DFT results

At the HSE06 level, P on C's site next to P on Si's site in 4H-SiC (P63mc) (4H polytype, charge +1, spin 1/2, on the hexagonal site of C and the quasi-cubic site of Si, about Cs symmetry, nucleus: C with 1 P at 1.80 Å and 3 Si at 1.90 to 1.91 Å, 1.8 Å from the atom with the most spin) (remark: this charge is never the stable one) shows a smallest-magnitude principal component of the carbon-13 HFC tensor of 62.2 MHz, a middle principal component of the carbon-13 HFC tensor (ordered by magnitude) of 62.6 MHz, a ¹³C hyperfine tensor eigenvalue with the largest absolute value of 66.3 MHz and a core-polarization correction to the ¹³C Fermi-contact hyperfine coupling of 1.14 MHz.
According to HSE06, the complex formed by a substitutional Al impurity and the C self-interstitial in diamond (C) (charge -2, spin 1/2, about Cs symmetry, nucleus: C with 4 C at 1.44 to 1.58 Å, 2.22 Å from the atom with the most spin, mean of 2 alike) has a smallest-magnitude principal component of the carbon-13 HFC tensor of 63.1 MHz, a middle principal component of the carbon-13 HFC tensor (ordered by magnitude) of 64.2 MHz, a ¹³C hyperfine tensor eigenvalue with the largest absolute value of 79.6 MHz and a core-polarization correction to the ¹³C Fermi-contact hyperfine coupling of -3.70 MHz.